Calculated properties

lutetium silver magnesium sulfide (LuAgMg4S6) (Fddd, No. 70) / r2SCAN meta-GGA / net magnetization 0.00 μ_B/atom
SiSe2 (P-3m1, No. 164) / HSE06+D3 / net magnetization 0.00 μ_B/atom
barium strontium titanium oxide (BaSrTi2O6) (P4/mmm, No. 123) / r2SCAN meta-GGA / net magnetization 0.00 μ_B/atom
HfTaCN (P-3m1, No. 164) / r2SCAN meta-GGA / net magnetization 0.00 μ_B/atom
CdZnGe2As4 (I-4, No. 82) / r²SCAN+rVV10 / net magnetization 0.00 μ_B/atom
ScCo2In intermetallic (Fm-3m, No. 225) / r2SCAN meta-GGA / net magnetization 0.00 μ_B/atom
LiBa2Bi intermetallic (Fm-3m, No. 225) / r²SCANh / net magnetization 0.00 μ_B/atom
yttrium cobalt silicide (YCo2Si2) (I4/mmm, No. 139) / DFT (PBEsol) / net magnetization 0.00 μ_B/atom
Hf3Ti intermetallic (P63/mmc, No. 194) / r2SCAN meta-GGA / net magnetization 0.00 μ_B/atom
silver niobium selenide (Ag3NbSe4) (P-43m, No. 215) / r²SCAN+rVV10 / net magnetization 0.00 μ_B/atom
protactinium gold germanide (PaAuGe) (Pnma, No. 62) / r2SCAN meta-GGA / net magnetization 0.00 μ_B/atom
Re3B (R-3c) / r2SCAN meta-GGA / net magnetization 0.00 μ_B/atom
Hg2In4Sn3 intermetallic (I4/mmm, No. 139) / r2SCAN meta-GGA / net magnetization 0.00 μ_B/atom
Nd2Te3 (Pnma) / r²SCAN+rVV10 (remark: 4f moments left out) / net magnetization 0.00 μ_B/atom
Hf4Ni4Ga2SbAs (C2, No. 5) / r2SCAN meta-GGA / net magnetization 0.00 μ_B/atom
YCu2ScTe4 (P2/m) / r²SCAN+rVV10 / net magnetization 0.00 μ_B/atom
ScRuNOF6 (Cm, No. 8) / optB86b-vdW / net magnetization 0.00 μ_B/atom
CuAu-ordered CuGaS2 (P-4m2, No. 115) / r2SCAN meta-GGA / net magnetization 0.00 μ_B/atom
magnesium mercury silicide (Mg17HgSi9) (P31m, No. 157) / r2SCAN meta-GGA / net magnetization 0.00 μ_B/atom
titanium tin oxide (Ti3SnO7) (P-1, No. 2) / r2SCAN meta-GGA / net magnetization 0.00 μ_B/atom
strontium aluminum tantalum oxide (Sr2AlTaO6) (P63mc, No. 186) / HSE06 hybrid DFT / net magnetization 0.00 μ_B/atom
LiPtAl2 intermetallic (Fm-3m, No. 225) / DFT (PBEsol) / net magnetization 0.00 μ_B/atom
bismuth rhenium oxide (BiReO4) (Cmcm, No. 63) / r2SCAN meta-GGA / net magnetization 0.00 μ_B/atom
tungsten molybdenum oxide (WMoO6) (R3, No. 146) / r²SCAN+U / net magnetization 0.00 μ_B/atom